{"compound": "A15 Nb₃Pt", "method": "r²SCAN+rVV10", "isotropic shear modulus μ (Hill approximation) [GPa]": 90.52, "polycrystalline Young's modulus (Hill) [GPa]": 239.1, "second-order elastic constant C11 [GPa]": 413.0, "second-order elastic constant C12 [GPa]": 127.2, "second-order elastic constant C44 [GPa]": 66.10, "Hill-averaged Poisson ratio": 0.321}
{"compound": "Y₂Sc₃N₅", "space_group": "Immm", "method": "PET-OMat-S (machine-learned potential)", "isotropic shear modulus μ (Hill approximation) [GPa]": 131.7, "polycrystalline Young's modulus (Hill) [GPa]": 315.6, "Hill-averaged Poisson ratio": 0.198}
{"compound": "Sn₃Si₅Ge₄", "space_group": "P31m", "method": "PET-OMat-S (machine-learned potential)", "isotropic shear modulus μ (Hill approximation) [GPa]": 38.59, "polycrystalline Young's modulus (Hill) [GPa]": 94.83, "frequency of the highest optical mode at Γ in the computed cell [cm^-1]": 364.6, "ΔH_mix relative to SnGe₃ (P3m1) and SnSi₃ (P3m1) [meV atom⁻¹]": 12.14, "Hill-averaged Poisson ratio": 0.229, "Vickers hardness (empirical model) [GPa]": 5.826}
{"compound": "BaLa₂ZrO₆", "space_group": "P2₁/c", "method": "DFT-PBEsol", "isotropic shear modulus μ (Hill approximation) [GPa]": 43.15, "polycrystalline Young's modulus (Hill) [GPa]": 112.1, "Hill-averaged Poisson ratio": 0.299, "longitudinal sound velocity v_l (polycrystalline) [km/s]": 5.023, "polycrystalline transverse sound velocity [km/s]": 2.691}
{"compound": "In₂GaAlO₆", "space_group": "P6̄m2", "method": "DFT-PBEsol", "isotropic shear modulus μ (Hill approximation) [GPa]": 83.27, "polycrystalline Young's modulus (Hill) [GPa]": 218.2, "second-order elastic constant C11 [GPa]": 289.3, "second-order elastic constant C12 [GPa]": 152.5}
{"compound": "Hf₂NbMo₃N₆", "space_group": "P6̄2m", "method": "PET-OMat-S (machine-learned potential)", "isotropic shear modulus μ (Hill approximation) [GPa]": 186.7, "polycrystalline Young's modulus (Hill) [GPa]": 467.0, "frequency of the highest optical mode at Γ in the computed cell [cm^-1]": 595.6, "ΔH_mix relative to NbMoN₂ (P6̄m2) and HfMoN₂ (P6̄m2) [meV atom⁻¹]": -18.57, "Hill-averaged Poisson ratio": 0.251, "longitudinal sound velocity v_l (polycrystalline) [km/s]": 7.311}
{"compound": "Co₃NiAl₄", "space_group": "Im3̄m", "method": "PET-OMat-S (machine-learned potential)", "isotropic shear modulus μ (Hill approximation) [GPa]": 79.04, "polycrystalline Young's modulus (Hill) [GPa]": 205.2, "ΔH_mix relative to CoAl (Pm3̄m) and NiAl (Pm3̄m) [meV atom⁻¹]": 11.24, "Hill-averaged Poisson ratio": 0.298, "longitudinal sound velocity v_l (polycrystalline) [km/s]": 6.723, "polycrystalline transverse sound velocity [km/s]": 3.605}
{"compound": "GdYN2", "space_group": "P4/mmm", "method": "MACE-MPA-0 (machine-learned potential)", "isotropic shear modulus μ (Hill approximation) [GPa]": 113.5, "polycrystalline Young's modulus (Hill) [GPa]": 275.7, "second-order elastic constant C11 [GPa]": 314.9, "second-order elastic constant C12 [GPa]": 76.92, "second-order elastic constant C13 [GPa]": 89.46, "second-order elastic constant C33 [GPa]": 306.0}
{"compound": "In3Ga5Al2As10", "space_group": "Pm", "method": "PET-OMat-S (machine-learned potential)", "isotropic shear modulus μ (Hill approximation) [GPa]": 32.63, "polycrystalline Young's modulus (Hill) [GPa]": 82.09, "frequency of the highest optical mode at Γ in the computed cell [cm^-1]": 349.9, "ΔH_mix relative to In₄AlAs₅ (Cm) and Ga₄AlAs₅ (Cm) [meV atom⁻¹]": 11.01}
{"compound": "W₅Mo₂", "space_group": "I4/mmm", "method": "SevenNet-l3i5 (machine-learned potential)", "isotropic shear modulus μ (Hill approximation) [GPa]": 76.88, "polycrystalline Young's modulus (Hill) [GPa]": 212.7, "second-order elastic constant C11 [GPa]": 420.8, "second-order elastic constant C12 [GPa]": 246.2, "second-order elastic constant C13 [GPa]": 246.3, "second-order elastic constant C33 [GPa]": 418.3}
{"compound": "GaAlAs₂", "space_group": "Cm", "method": "PET-OMAD-S (machine-learned potential)", "isotropic shear modulus μ (Hill approximation) [GPa]": 36.79, "polycrystalline Young's modulus (Hill) [GPa]": 92.93, "Hill-averaged Poisson ratio": 0.263, "longitudinal sound velocity v_l (polycrystalline) [km/s]": 5.052, "polycrystalline transverse sound velocity [km/s]": 2.865, "Θ_D (elastic) [K]": 334.3}
{"compound": "MgCdZnO₃", "space_group": "P3m1", "method": "DFT-PBE", "isotropic shear modulus μ (Hill approximation) [GPa]": 32.81, "polycrystalline Young's modulus (Hill) [GPa]": 89.38, "second-order elastic constant C11 [GPa]": 158.9, "second-order elastic constant C12 [GPa]": 78.70, "second-order elastic constant C13 [GPa]": 73.74}